1. HCOO adsorbed on Ru(0001) precovered with 2.9 CH2CHCH2 per nm², 1.02 nm² cell: rev-vdW-DF2 q_Bader(ads) -0.65 e, work-function difference between the surface with and without the adsorbate -0.03 eV, maximum harmonic vibrational wavenumber of the adsorbate 2920 cm^-1
2. orthorhombic nickel silicide Ni2Si (#62), vacancy-mediated Zr diffusion, Ni sublattice, paired with V_Ni, lattice parameters b < a < c: PBEsol on r²SCAN geometries (remark: the same calculation in r2SCAN missed its lab check; an upper bound) diffusion activation energy at constant vacancy concentration 1.39 eV
3. 4H-SiC, Re_Si center, global-minimum configuration found for each charge state: DFT (r2SCAN) (remark: not checked against measurements) defect relaxation volume in charge state +1 at EF = E_VBM 6.2 Å³, relaxation volume (charge state +1, electron reservoir at the CBM) 6.6 Å³, gradient of formation energy against tensile biaxial strain, (001) plane, charge +1, p-type limit (EF at VBM) -217 meV/%, formation energy change per unit tensile strain under [100] uniaxial stress, q = +1, EF at the valence band maximum -87 meV/%
4. α-cristobalite SiO2(101) surface with 4.9 single silanol groups/nm², reaction Si-O-H* + ZrCl4 → Si-O-ZrCl3* + HCl (next cycle's ligand exchange; following O-H* + SiCl4 → O-SiCl3* + HCl and then O-SiCl3* + H2O → O-SiCl2(OH)* + HCl and then O-SiCl2(OH)* + H2O → O-SiCl(OH)2* + HCl and then O-SiCl(OH)2* + H2O → O-Si(OH)3* + HCl; the grafted Si is bonded to one O of the surface), 1.63 nm² supercell: rev-vdW-DF2//r²SCAN+rVV10 (remark: r2SCAN+rVV10 missed its lab check on barriers) activation energy Ea measured from the adsorbed state 0.73 eV, transition-state energy relative to the separated reactants -0.49 eV, ΔE‡_rev (adsorbed products → TS) 0.26 eV, effective activation barrier E_eff (maximum height of any state above any preceding state, desorption included) 0.75 eV
5. HCHO* → HCO* + H* on Mo(110) already carrying 10.7 × 10¹⁴ O adatoms/cm², surface cell area 1.12 nm²: harmonic transition-state theory on RPBE//rev-vdW-DF2 (remark: the layer rearranges into a lower form than its reference; the layer has a lower arrangement that the search missed) log10 of the reverse reaction rate per site in s⁻¹ at unit coverages and 300 °C 4.3
6. nitrided SiO2/Si0.75Ge0.25(110) (strained to Si), Si atom (bonded to 3 O at 1.60 to 1.61 Å and 1 N at 1.73 Å; bonded to the added O; 0.8 Å into the amorphous SiO2 from the interface) at an N dangling bond (backed by two Si) with O in place of the N (charge 0; 0.1 Å into the amorphous SiO2 from the interface) in a stack: HSE06 ΔSCF (remark: atoms' shifts narrowly missed their lab check; one small model of the interface; the frozen core made Si's shifts 12% too large in test molecules; includes this model's interface dipole) Si 2p binding energy shift referenced to the average in the interior of defect-free Si0.75Ge0.25 2.80 eV
7. the aqueous cleavage of the Si-O bond of Si(OH)F2-OSiH3 (a cluster model of SiO2) by water, 2 further explicit waters, in pure water, associative path: ωB97M-V/SMD//B3LYP-D4 (remark: this method missed its lab check; the change with temperature is unreliable) ΔG‡ at 80 °C (maximum rise in G from the reactants or any prior minimum) 61.8 kJ mol⁻¹, log₁₀(k_TST/s⁻¹) per bond (pure H₂O, 80 °C) 3.7, ΔG‡ at 160 °C (maximum rise in G from the reactants or any prior minimum) 75.1 kJ mol⁻¹, log₁₀(k_TST/s⁻¹) per bond (pure H₂O, 160 °C) 3.9
8. wurtzite GaN, In_Ga-Be_Ga pair, charge 0, spin 1/2, about C1 symmetry, nucleus: Ga with 4 N at 1.93 to 1.95 Å, 1.94 Å from the atom with the most spin: r²SCAN on HSE06 geometries (remark: the isotropic part lacks core polarization; in a test radical the isotropic part was over 25% off the all-electron value) ⁶⁹Ga isotropic hyperfine coupling -97.0 MHz, ⁶⁹Ga anisotropic hyperfine parameter b (A∥ = a + 2b) -0.40 MHz
9. ordered Hf0.5Zr0.5O2 (#7), H_i-W_Hf pair, overall spin moment 1 μB when the defect charge is 0, 2 μB when it is -1, metastable arrangement when it is 0: DD-r²SCAN (0/-1) defect level above the top of the valence band 4.21 eV, (0/-1) defect level below the bottom of the conduction band 2.12 eV
10. gaseous NbOCl2, name: dichlorooxoniobium: G0W0@ωB97X-D3(BJ)//ωB97X-D3(BJ) (remark: not checked against measurements) negative of the energy of occupied level 1 relative to vacuum, counted from the highest, degenerate levels grouped 9.2 eV, negative of the energy of occupied level 2 relative to vacuum, counted from the highest, degenerate levels grouped 12.2 eV, negative of the energy of occupied level 3 relative to vacuum, counted from the highest, degenerate levels grouped 12.4 eV, negative of the energy of occupied level 4 relative to vacuum, counted from the highest, degenerate levels grouped 12.6 eV, negative of the energy of occupied level 5 relative to vacuum, counted from the highest, degenerate levels grouped 12.8 eV, negative of the energy of occupied level 6 relative to vacuum, counted from the highest, degenerate levels grouped 13.6 eV
11. monoclinic Al7 B1 N8 (#8), Ni_Al center, ordered alloy, Wyckoff position 4b, coordinated by 4 N at an average distance of 1.90 Å: DD-RSH-CAM (remark: a charge may not be stable; this method missed its lab check) highest stable charge state 3 e
12. Si DB with Si_2O backbonding near the Al2O3/Si(001) interface, 0.6 Å into the Si from interface 1, the upper (001) face of Si against Al2O3, total charge -1, reaction: Si-H → H in one of that atom's back bonds: hybrid DFT (HSE06) (remark: one path at one site in one model; a carrier stays in the bands, so the reacting atoms have another charge; this method missed its lab check) forward energy barrier 2.06 eV, backward barrier 0.10 eV, reaction energy ΔEr (EFS − EIS) 1.96 eV
13. HfCp(NMe2)3 on bare Al(111), intact molecule, surface coverage 0.91 nm^-2: vdW-DF2 (remark: the same calculation in r2SCAN+rVV10 missed its lab check) E_slab+ads − E_slab − E_ads,free -0.58 eV
14. gaseous Al2(C2H7N2)2(Me)4 (C2H7N2 has SMILES CN(C)[NH-]), from the crystal with space group P-1, 1 formula unit per primitive cell, hypothetical packing copied from the Ga analogue: rev-vdW-DF2 harmonic frequency of the softest vibrational mode 7 cm^-1
15. monoclinic HfO2 (P21/c), Lu on Hf's site next to a vacancy of O, on the O site with 3 Hf neighbours at a mean 2.08 Å, net spin 1 μB at charge 0 and 0 μB at charge -1: DFT (r2SCAN) (remark: the host also self-traps holes; such barriers missed their lab check, and real ones can be far lower) classical hole capture barrier at charge -1 from the configuration coordinate diagram 2.33 eV, Marcus-theory energy barrier to hole capture, initial charge -1 2.40 eV
16. Si(001)-2×1 with all other surface sites capped by H, band of the bend of SiH bonded to Ge and two Si (2 modes per cell) at the reacting site after the step Ge2H6(g) → Ge2H5* + H* (at the two atoms of one dimer (bare Si and bare Ge)), cell area 2.4 nm²: DFT (PBEsol) (remark: the product may have lower forms) intensity-weighted ⟨ν̃_harm⟩ 590 cm^-1
17. aqueous-phase conversion of [Zn(C2H7O7P2)(H2O)4]⁺ to [Zn(C2H6O7P2)(H2O)4] with release of H⁺, ligand, in any protonation state: 1-hydroxyethane-1,1-diphosphonate: ωB97M-V/SMD//B3LYP-D4 with 12 explicit outer waters (remark: this method missed its lab check; the method's mean absolute error on like measurements is 1.6 log units) −log₁₀ Ka (T = 25 °C) -0.2, ΔrG° at 25 °C -1.2 kJ mol⁻¹
18. bare InP (110) surface, reaction H2S(g) → SH* + H* (dissociative adsorption; SH goes to the In atom and H to the P atom) at two top atoms that face each other across a trough (bare In and bare P), 1.47 nm² supercell: rev-vdW-DF2//r²SCAN+rVV10 (remark: not checked against measurements) adsorption energy prior to reaction (negative values indicate binding) -0.81 eV, relative energy of the product (non-interacting reactants taken as zero) -0.85 eV
19. Si3N4/Al0.25Ga0.75N system (polar Al0.25Ga0.75N orientations), N atom (bonded to 2 Al at 1.76 to 1.83 Å and 1 Ga at 1.89 Å; 2.8 Å from the defect's centre; 1.2 Å into the Al0.25Ga0.75N from the interface at the N face (000-1) of Al0.25Ga0.75N) at an N vacancy (charge +3; 3.3 Å into the Al0.25Ga0.75N from the interface at the N face (000-1) of Al0.25Ga0.75N) in a stack: hybrid DFT (HSE06) (remark: one small model of the interface) IAO partial charge on N in the ground state -1.03 e
20. amorphous In-Zn oxide (In:Zn = 1:3), Zn atom (bonded to 4 O; 3.50 Å from the defect) at an O vacancy with one H 3.5 Å away (charge -1; as H on metal; the missing O was bonded to 1 In and 3 Zn; the metals nearest to the vacant site are Zn at 1.5 Å, Zn at 2.0 Å, Zn at 2.1 Å, In at 2.1 Å and In at 3.5 Å): DFT (r2SCAN) (remark: such values missed their lab check; a learned potential made the glass; it may ionize in a larger cell; metals trap two of the electrons, and in HSE06 such forms are almost never as stable as charge +1) ⁶⁷Zn NMR quadrupolar coupling parameter C_Q 27.6 MHz, electric-field-gradient (EFG) asymmetry η 0.55
21. gaseous PCl2(NiPr2)⁺, doublet, cation of: dichloro(diisopropylamino)phosphine: ωB97X-D3(BJ) (remark: the ion is at best metastable) zero point energy (ZPE) 5.482 eV
22. α-Ge, v_Ge-Si_Ge pair, μ_tot(q = -2) = 2 μB, μ_tot(q = -3) = 1 μB: hybrid DFT (HSE06) (remark: the spin is unsure; the pair isn't bound at some charges; depends on the cell's size; such energies were too low in their lab check) vertical emission energy for radiative capture of an electron by the defect in charge state -2 0.15 eV, E_abs for electron photoemission to the conduction band from q = -3 (vertical) 0.28 eV, Eem for hole capture at q = -3 (vertical, if radiative) 0.51 eV, vertical photoionization energy for hole emission from charge state -2 0.64 eV
23. amorphous Ga-Zn oxide (Ga:Zn = 1:2), O atom (bonded to 1 Ga and 2 Zn at 1.87 to 1.96 Å), defect-free, quenched sample 5: HSE06 on r²SCAN geometries (remark: such values missed their lab check; a learned potential made the glass) ¹⁷O quadrupole coupling C_Q (eQV_zz/h) 3.69 MHz
24. cubic Ru-Al compound RuAl (#221), vacancy-mediated vanadium diffusion, replacing aluminum, with an aluminum-site vacancy as its partner: PBEsol on r²SCAN geometries (remark: not checked against measurements; a lower, disordered structure isn't counted; the vacancy wasn't relaxed in its final electronic state; in the lowest pair an atom of Ru has filled the Al vacancy and left its own site empty) impurity–vacancy binding energy (positive if attractive) -0.04 eV
25. amorphous In-Ga oxide (In:Ga = 3:1), In atom (neighbours O at 2.03, 2.10, 2.10, 2.20 and 2.34 Å; nearest metal Ga at 3.19 Å; 2.36 Å from the defect) at an O vacancy (charge +2; the missing O was bonded to 2 In and 2 Ga; nearest metals Ga at 2.2 Å, Ga at 2.3 Å, In at 2.3 Å, In at 2.4 Å and Ga at 3.6 Å): r²SCAN ΔSCF (remark: not checked against measurements; a learned potential made the glass; without the cell's charged background, about 0.2 eV higher per unit of positive charge) In 3d core-level binding energy shift relative to the In average in the defect-free film 0.46 eV
26. reconstructed amorphous Al2O3 with OH, recoil ejection of OH from the surface, COM kick to OH along the outward normal, 1 O-Al bond to slab, group's O at depth 0.41 Å from topmost atom, A_cell = 1.11 nm², T = 0 K: DFT (r2SCAN) (remark: not checked against measurements; a learned potential made the glass) unrelaxed removal energy of neutral OH (all atoms fixed) 6.23 eV
27. amorphous In-Zn oxide (In:Zn = 1:5), O atom (bonded to 1 In and 3 Zn; to 1 In and 2 Zn without the defect; 3.12 Å from the defect) at an O vacancy (charge 0; the missing O was bonded to 1 In and 3 Zn; nearest metals Zn at 1.7 Å, In at 1.8 Å, Zn at 2.1 Å, Zn at 2.2 Å and Zn at 3.2 Å): DFT (r2SCAN) (remark: such values missed their lab check; a learned potential made the glass; includes a lasting rearrangement of the glass) ¹⁷O quadrupole coupling C_Q (eQV_zz/h) 4.07 MHz, electric-field-gradient (EFG) asymmetry η 0.53
28. initial complex of WOF4 with SiH2Cl2 on the gas-phase ligand-exchange pathway to WH(O)F3 + SiHCl2F, singlet spin state: ωB97X-D3(BJ) entropy difference ΔS vs. free reactants (298 K, 1 bar) -147.8 J/(mol K), bond length d_W–Cl of the additional bond between the two reacting species 2.89 Å, W–Cl Mayer BO (additional inter-reactant bond) 0.22, Hirshfeld fragment charge (first reactant) -0.12 e
29. reaction of In(CH3)3 with HBr to form In(CH3)2Br and CH4 in the gas phase: transition-state theory with Eckart tunneling on CCSD(T)//ωB97X-D3(BJ) (remark: the same calculation in ωB97M-V missed its lab check on rates; its basis overbinds saddles with such heavy atoms, so the barrier is probably too low) log₁₀ of the rate coefficient in cm³ molecule⁻¹ s⁻¹ at 100 °C in the high-pressure limit -14.0, log₁₀ of the rate coefficient in cm³ molecule⁻¹ s⁻¹ at 200 °C in the high-pressure limit -13.9, log₁₀ of the rate coefficient in cm³ molecule⁻¹ s⁻¹ at 300 °C in the high-pressure limit -13.7, log₁₀ of the rate coefficient in cm³ molecule⁻¹ s⁻¹ at 400 °C in the high-pressure limit -13.6
30. cubic Rh-Al compound RhAl (#221), vacancy-mediated Sn diffusion, replacing aluminum, with an aluminum-site vacancy as its partner: DFT (r2SCAN) (remark: not checked against measurements; activation energies built on it missed their lab check) migration energy for three-dimensional diffusion 2.39 eV, E_saddle,max (solute hops) − E_min (solute–vacancy pair) 2.39 eV
31. insertion ScBr3(g) + GeH2(g) → Sc(GeH2Br)Br2(g): ωB97M-V//ωB97X-D3(BJ) (remark: this method missed its lab check on transition metals' reaction enthalpies; the bond is only partly broken in the product) H(products) − H(reactants) at 298 K -141.6 kJ mol⁻¹, reaction Gibbs energy ΔrG at 100 °C and 1 bar -85.2 kJ mol⁻¹, reaction Gibbs energy ΔrG at 200 °C and 1 bar -69.8 kJ mol⁻¹, reaction Gibbs energy ΔrG at 300 °C and 1 bar -54.5 kJ mol⁻¹, reaction Gibbs energy ΔrG at 400 °C and 1 bar -39.4 kJ mol⁻¹
32. amorphous InGaZnO4 of low density (4.75 g/cm³), In atom (bonded to 5 O; to 6 O without the defect; 1.98 Å from the defect) at an O vacancy (charge +2; the missing O was bonded to 3 In and 1 Ga; nearest metals In at 2.0 Å, In at 2.2 Å, Ga at 2.4 Å, In at 2.8 Å and Zn at 3.6 Å): DFT (r2SCAN) (remark: such values missed their lab check, which had only other elements; a learned potential made the glass; includes a lasting rearrangement of the glass) ¹¹⁵In NMR quadrupolar coupling parameter C_Q 372 MHz, electric-field-gradient (EFG) asymmetry η 0.27